ZnO in the flat-layer P6_3/mmc-type hexagonal structure (planarity imposed), with Li on 8.33% and B on 8.33% of cation sites, stress-free, one quasi-random Zn40Li4B4O48 cell | r2SCAN+rVV10 | volume per cation site: 21.78 Å³ | c/a ratio: 1.344